Computed values

* Ag3BaTe3 (R-3), neutral vacant Ag site, cell size N_atoms = 28: r²SCAN average outward relaxation of the first-neighbor shell around the defect -0.056 angstrom, displacement d_max of the most displaced host atom 0.151 angstrom
* Ni9Nb2La (C2/m), neutral vacant Nb site, 36-atom supercell, referenced to the pure elements: vdW-DF (remark: doubtful: it includes the strain energy of another functional's geometry) E_form 1.52 eV
* FeTi3N (Cmcm): PBEsol+DMFT largest local d moment surviving at long times in the paramagnet 0.179 Bohr magnetons, largest instantaneous d-shell magnetic moment 1.765 Bohr magnetons
* Hf5N4 (I4/m), (101) face, thickness t = 11.5 Å: HSEsol calculated bandgap energy 0.00 eV